Within r2SCAN, a tantalum(IV) oxide(110) slab (I4<sub>1</sub>/amd, No. 141) (d<sub>slab</sub> = 4.3 Å) is found to have a specific surface energy of 2.33 J m-2.
Within PET-OMAD-S (machine-learned potential), a GaN<sub>3</sub>Sc<sub>2</sub>(010) slab (Immm, No. 71) (d<sub>slab</sub> = 6.8 Å) is found to have a specific surface energy of 1.08 J m-2.
a hexagonal GaInO<sub>3</sub>(10-10) slab (P6<sub>3</sub>/mmc, No. 194) (d<sub>slab</sub> = 11.4 Å) was studied in LDA, where its specific surface energy equals 1.23 J m-2.
a CoFe<sub>2</sub>Ni(110) slab (Pmmm, No. 47) (d<sub>slab</sub> = 8.2 Å) was studied in PBEsol (remark: doubtful: it includes the strain energy of another functional's geometry), where its specific surface energy equals 2.76 J m-2.
an aluminium antimonide(110) slab (d<sub>slab</sub> = 11.0 Å) was studied in SCAN, where its specific surface energy equals 0.69 J m-2.
Within PBEsol, a Mo<sub>2</sub>NbTi(010) slab (Imm2, No. 44) (d<sub>slab</sub> = 4.4 Å) is found to have a specific surface energy of 2.62 J m-2.
an ordered MgCl<sub>1.5</sub>Br<sub>0.5</sub>(11-20) slab (P-6m2, No. 187) (d<sub>slab</sub> = 8.6 Å) was studied in LDA (remark: doubtful: it includes the strain energy of another functional's geometry), where its specific surface energy equals 0.18 J m-2.
a BS<sub>4</sub>V(100) slab (I-4, No. 82) (d<sub>slab</sub> = 5.0 Å) was studied in r2SCAN (remark: doubtful: it includes the strain energy of another functional's geometry), where its specific surface energy equals -0.03 J m-2.
Within r2SCAN, a Cl<sub>6</sub>Rb<sub>2</sub>Sb(111) slab (Fm-3m, No. 225) (d<sub>slab</sub> = 17.5 Å) is found to have a specific surface energy of 0.08 J m-2.
Within PBEsol, a BiSSbTe<sub>2</sub>(010) slab (Pm, No. 6) (d<sub>slab</sub> = 10.5 Å) is found to have a specific surface energy of 0.41 J m-2.
Within r2SCAN, a silicon dioxide(110) slab (C222<sub>1</sub>, No. 20) (d<sub>slab</sub> = 13.2 Å) is found to have a specific surface energy of 1.99 J m-2. Experiment gives SiO2 (amorphous) a mean surface energy of 0.259 J/m² (296 K, surface enthalpy, dried precipitated silica gel, heat of solution calorimetry).
Within PET-MAD-S 1.6 (machine-learned potential), a hcp elemental silver(10-10) slab (P6<sub>3</sub>/mmc, No. 194) (d<sub>slab</sub> = 7.5 Å) is found to have a specific surface energy of 0.96 J m-2. In experiments on Ag (Fm-3m), the mean surface energy is 1.12 J/m² (at the melting point).
a lutetium nickel borocarbide(100) slab (I4/mmm, No. 139) (d<sub>slab</sub> = 6.9 Å) was studied in PBE (remark: doubtful: it includes the strain energy of another functional's geometry), where its specific surface energy equals 2.44 J m-2.
a thorium monosulphide(110) slab (Fm-3m, No. 225) (d<sub>slab</sub> = 4.0 Å) was studied in PBEsol, where its specific surface energy equals 1.45 J m-2.
a C<sub>3</sub>Ta<sub>2</sub>V(100) slab (Immm, No. 71) (d<sub>slab</sub> = 9.2 Å) was studied in PBEsol, where its specific surface energy equals 3.52 J m-2.
Within PET-OMAD-S (machine-learned potential), a Cu<sub>3</sub>Ga(0001) slab (P6<sub>3</sub>/mmc, No. 194) (d<sub>slab</sub> = 4.3 Å) is found to have a specific surface energy of 1.29 J m-2.